At the r2SCAN meta-GGA level, the (10-10) surface of Mg5Bi (R32) (9.6 Å film) shows a vacuum work function of 3.53 eV.
According to r2SCAN meta-GGA, a (0 1 0) slab of Co3Pt3Ni2 (Immm, no. 71) (9.3 Å thick) has a magnetization M of 1.12 Bohr magnetons per atom.